Simulation summary

Ca2FeH6 (Fm-3m) was studied in r²SCAN, where its cell volume per atom equals 9.5 Å3/atom. Within r²SCAN, AlGaZnO4 (No. 74) is found to have a cell volume per atom of 9.9 Å3/atom. Al6TaTi (No. 65) (+3% biaxial strain in the (001) plane) was studied in DFT-LDA, where its cell volume per atom equals 16.0 Å3/atom. Within GGA-PBEsol, Sn4CaO8 (No. 166) is found to have a cell volume per atom of 16.3 Å3/atom.